First-principles data

According to r²SCAN, a substrate-free layer, 0.43 nm thick, parallel to the (0001) plane of ruthenium (#194) ([1-100] transport, 2 ML slab, 300 K) (remark: not checked against measurements) has a Sharvin conductance per unit width with E_F shifted by -0.2 eV of 9.66 G₀/nm, a Sharvin conductance per unit width with E_F shifted by -0.1 eV of 9.56 G₀/nm, a Sharvin conductance per unit width with E_F shifted by +0.1 eV of 9.09 G₀/nm and a Sharvin conductance per unit width with E_F shifted by +0.2 eV of 11.7 G₀/nm.
According to RPBE on rescaled r²SCAN geometries, a substrate-free layer, 0.72 nm thick, parallel to the (0001) plane of tantalum nitride (#187) (5 atomic layers, Ta-terminated on both sides, T = 300 K, transport along [1-100]) (remark: not checked against measurements; functionals differ widely on its moments) has a conductance per unit width in the ballistic limit of 8.15 G₀/nm, a ballistic electrical conductance divided by cross-section area of 0.868 ×10¹⁵ S/m², a ballistic G/A as a fraction of the bulk value of 21.0 and a bulk-normalized conductivity (CRTA, same τ as bulk) of 18.9.
At the PBEsol on rescaled r²SCAN geometries level, a substrate-free layer, 0.5 nm thick, parallel to the (111) plane of titanium disilicide (#70) (cell axes a, b, c in order of increasing length, atomic layers: 8, termination: Si on both faces, unrelaxed outermost Si–Si interlayer spacing: 0.28 Å, temperature: 300 K, transport direction: [1-10]) (remark: not checked against measurements; partly reconstructed from the ideal cut) shows a conductance per unit width in the ballistic limit of 2.23 G₀/nm, a ballistic electrical conductance divided by cross-section area of 0.350 ×10¹⁵ S/m², a ballistic G/A as a fraction of the bulk value of 0.561 and a bulk-normalized conductivity (CRTA, same τ as bulk) of 0.263.
At the PBEsol on rescaled r²SCAN geometries level, a free-standing 0.72 nm thick (110) film of Al3Sc (Pm-3m) (5 atomic layers, both faces Al-terminated, with 4.2 N atoms/nm² adsorbed in an ordered layer on the top face, 300 K, current along [1-10]) (remark: not checked against measurements) shows a Sharvin conductance per unit width with E_F shifted by -0.2 eV of 3.26 G₀/nm, a Sharvin conductance per unit width with E_F shifted by -0.1 eV of 3.66 G₀/nm, a Sharvin conductance per unit width with E_F shifted by +0.1 eV of 3.35 G₀/nm and a Sharvin conductance per unit width with E_F shifted by +0.2 eV of 3.24 G₀/nm.